[harmonic transition-state theory on r²SCAN+rVV10//rev-vdW-DF2] cyclo[C(CH2CH3)(O)CHCHCHCHCH](ads) + O(ads) → cyclo[C(CH2CH3)(O)CHCCHCHCH](ads) + OH(ads) on Ru(0001) (remark: the same calculation in rev-vdW-DF2 missed its lab check on barriers): lg(k_f/s⁻¹) at 200 °C, site-normalised, unit coverages = -4.8, lg(k_f/s⁻¹) at 300 °C, site-normalised, unit coverages = -1.6, lg(k_f/s⁻¹) at 400 °C, site-normalised, unit coverages = 0.6, log10 of the reverse reaction rate per site in s⁻¹ at unit coverages and 300 °C = 6.9
[r²SCAN+rVV10 on rev-vdW-DF2 geometries] OH-terminated α-quartz SiO2(0001) with 9.7 geminal OH groups per nm², ordered monolayer of the aminosilane C16H37NSi (O-H* + R-SiMe2(NMe2) → O-SiMe2R* + HNMe2, R = dodecyl), 3.25 × 10¹⁴ molecules/cm², 2 per cell (remark: this kind of calculation missed its lab check; such changes were mostly too negative): WF shift vs. uncoated substrate (flat-band vacuum-level step) = -1.35 eV